When the complex formed by a P-on-C substitution and a Mg-on-Si substitution in 4H-silicon carbide (4H polytype, charge 0, spin 1/2, on the quasi-cubic site of C and the quasi-cubic site of Si, about Cs symmetry, nucleus: Si with 3 C at 1.86 to 1.88 Å and 1 P at 2.15 Å, 5.21 Å from the atom with the most spin) is calculated with r²SCAN on HSE06 geometries (remark: the isotropic part lacks core polarization), the isotropic hyperfine interaction with the ²⁹Si nucleus is -4.58 MHz and the axial component b of the ²⁹Si hyperfine tensor (A∥ = a + 2b) is -2.15 MHz.